Calculated properties

gas-phase reaction ZnF2 → ZnF + F
functional: PBE0-D3(BJ)
Zn-L bond length in the reactant (L = leaving ligand, bound through F): 1.718 angstrom
total Wiberg-Mayer bond order to the leaving ligand: 0.41
relaxed force constant of the breaking bond: 433 N/m
Bader charge of the leaving ligand in the reactant: -0.69 e
electronic bond dissociation energy without fragment relaxation: 491 kJ mol⁻¹